First-principles data

Formula	System	Functional	Remark	¹⁷⁷Hf isotropic hyperfine parameter a$_{iso}$ [MHz]	¹⁷⁷Hf dipolar HFC A$_{dip}$ (A∥ = A$_{iso}$ + 2A_dip) [MHz]
m-hafnium(IV) oxide	Ta substituting for Hf paired with C substituting for O, charge 0, spin 1/2, on the O site with 4 Hf at a mean 2.20 Å, about C1 symmetry, nucleus: Hf with 6 O at 2.03 to 2.25 Å and 1 C at 2.34 Å, 2.34 Å from the atom with the most spin	r2SCAN on HSE06 geometries	hardly checked against measurements for such a metal; this charge is never the stable one; the isotropic part lacks core polarization	82.4	13.0